{"formula": "AlB2-type tantalum diboride", "xc": "DFT-PBEsol", "N(E) within ~0.2 eV of EF [states/eV per atom]": 0.336, "avg. Fermi velocity vF [10⁵ m/s]": 8.792}
{"formula": "PbSnPBi", "sg": "R3m", "case": "on the lattice of PbSnPSb", "xc": "DFT-PBE", "N(E) within ~0.2 eV of EF [states/eV per atom]": 0.384, "avg. Fermi velocity vF [10⁵ m/s]": 6.946}
{"formula": "InCuOTe", "sg": "Pmm2", "case": "at 2 GPa", "xc": "RPBE+D3", "N(E) within ~0.2 eV of EF [states/eV per atom]": 0.302, "avg. Fermi velocity vF [10⁵ m/s]": 4.004}
{"formula": "Na3Sb", "sg": "Pmm2", "xc": "DFT (LDA)", "N(E) within ~0.2 eV of EF [states/eV per atom]": 0.228}
{"formula": "BiP2", "sg": "P2_1/m", "xc": "PBE+D3(BJ)", "N(E) within ~0.2 eV of EF [states/eV per atom]": 0.307}
{"formula": "Mo", "sg": "Im-3m", "xc": "DFT-PBE", "N(E) within ~0.2 eV of EF [states/eV per atom]": 0.635, "avg. Fermi velocity vF [10⁵ m/s]": 7.807, "G_VRH [GPa]": 120.2, "isotropic Young's modulus in the Voigt–Reuss–Hill (VRH) scheme [GPa]": 312.5, "C11 [GPa]": 462.9, "C12 [GPa]": 158.4, "measured": "shear modulus = 117 GPa (297 K), Young's modulus = 317 GPa (bcc, 293 K), C11 = 460 GPa (single crystal, 293 K, ultrasonic), C12 = 176 GPa (bcc, single crystal, 298 K)"}
{"formula": "Ta3NbRu4", "sg": "I4/mmm", "case": "at 12 GPa", "xc": "DFT-PBE", "N(E) within ~0.2 eV of EF [states/eV per atom]": 0.849}
{"formula": "TaNbCN", "sg": "P3m1", "case": "+0.5% uniaxial strain along [1-100]", "xc": "DFT-PBE", "N(E) within ~0.2 eV of EF [states/eV per atom]": 0.524, "avg. Fermi velocity vF [10⁵ m/s]": 3.646, "energy difference ΔE with respect to the unstrained lattice [meV/atom]": 0.370, "uniaxial stress (tension positive) [GPa]": 2.260}